First-principles data

orthorhombic Ti3P (Cmcm, orthorhombic), (0 1 0) surface plane by PBEsol → work function φ 4.04 eV